DFT results

- tetragonal TiMo₂Cu [P4mm, no. 99]: PET-OMat-S (machine-learned potential) GH 72.35 GPa, Hill-averaged Young's modulus 191.0 GPa, C11 289.4 GPa, C12 131.2 GPa, C13 130.2 GPa, C33 235.5 GPa
- tetragonal AgZnVO₄ [I4̄, no. 82]: CHGNet 0.3.0 (machine-learned potential) GH 4.55 GPa, Hill-averaged Young's modulus 13.23 GPa, C11 56.14 GPa, C12 38.38 GPa, C13 43.37 GPa, C33 53.64 GPa
- triclinic BeHgGe₂As₄ [P1, no. 1]: PET-OMAD-S (machine-learned potential) GH 32.99 GPa, Hill-averaged Young's modulus 84.37 GPa, highest zone-center phonon frequency of the computed cell 550.9 cm^-1, energy relative to the I4̄2m ordering 11.53 meV/atom, polycrystalline Poisson's ratio ν (Hill average) 0.279, longitudinal sound speed in the polycrystalline material 4.188 km/s
- tetragonal ScIrFeB₂ [I4̄m2, no. 119]: MACE-MPA-0 (machine-learned potential) GH 79.69 GPa, Hill-averaged Young's modulus 207.6 GPa, C11 245.5 GPa, C12 169.0 GPa, C13 129.7 GPa, C33 236.9 GPa
- orthorhombic Cr₂Fe₃Sn₃ [Pmmm, no. 47]: SevenNet-0 (machine-learned potential) GH 28.97 GPa, Hill-averaged Young's modulus 78.92 GPa, polycrystalline Poisson's ratio ν (Hill average) 0.362, longitudinal sound speed in the polycrystalline material 3.975 km/s, polycrystalline transverse sound velocity 1.849 km/s, elastic Debye temperature θD 249.3 K
- hexagonal ZrCoGe [P6₃/mmc, no. 194]: MACE-MPA-0 (machine-learned potential) GH 56.18 GPa, Hill-averaged Young's modulus 148.5 GPa, C11 247.6 GPa, C12 133.7 GPa, C13 100.9 GPa, C33 147.4 GPa
- tetragonal Ru₂NiSnSi₂ [P4/mmm, no. 123], in the unit cell of Ru₂NiGeSi₂: HSE06 hybrid DFT (remark: doubtful: a control may not isolate what it is meant to, or may not be quite as described) GH 86.52 GPa, Hill-averaged Young's modulus 238.1 GPa, C11 479.0 GPa, C12 196.4 GPa, C13 268.2 GPa, C33 461.4 GPa
- Cs2MgGe [Cmcm], on the lattice of Cs2MgPb: r2SCAN meta-GGA GH 2.69 GPa, Hill-averaged Young's modulus 6.93 GPa, polycrystalline Poisson's ratio ν (Hill average) 0.288, longitudinal sound speed in the polycrystalline material 1.715 km/s, polycrystalline transverse sound velocity 0.935 km/s
- Cd2SnHg3Te6 [Cm]: PET-OMAD-S (machine-learned potential) GH 17.85 GPa, Hill-averaged Young's modulus 47.74 GPa, polycrystalline Poisson's ratio ν (Hill average) 0.337, longitudinal sound speed in the polycrystalline material 2.908 km/s, polycrystalline transverse sound velocity 1.442 km/s, elastic Debye temperature θD 159.5 K
- TiMo3N4 [P2/m]: PET-MAD-S 1.6 (machine-learned potential) GH 167.0 GPa, Hill-averaged Young's modulus 414.4 GPa, polycrystalline Poisson's ratio ν (Hill average) 0.241, longitudinal sound speed in the polycrystalline material 7.739 km/s, polycrystalline transverse sound velocity 4.522 km/s, elastic Debye temperature θD 694.0 K
- monoclinic RuIrCo₄ [C2/m, no. 12]: SevenNet-l3i5 (machine-learned potential) GH 96.85 GPa, Hill-averaged Young's modulus 254.5 GPa, polycrystalline Poisson's ratio ν (Hill average) 0.314, longitudinal sound speed in the polycrystalline material 5.591 km/s, polycrystalline transverse sound velocity 2.913 km/s, elastic Debye temperature θD 414.6 K
- tetragonal VPd₂Ge [I4/mmm, no. 139]: PET-OMat-S (machine-learned potential) (remark: not the ground state) GH 26.60 GPa, Hill-averaged Young's modulus 75.44 GPa, C11 177.8 GPa, C12 163.3 GPa, C13 127.9 GPa, C33 189.5 GPa